polar Pca2₁ HfO2 containing Nd on 6.25% of cation sites together with compensating O-site vacancies on 1.56% of O sites (Hf30Nd2O63 SQS (one configuration), (001) film, in-plane strain +2% biaxial, single domain, long axis labelled 1, polarization axis labelled 3 with its sense taken from the fluorite parent) was studied in PBEsol (remark: not checked against measurements), where its piezoelectric constant d33,f of a clamped film (along its normal) equals -6.32 pm/V.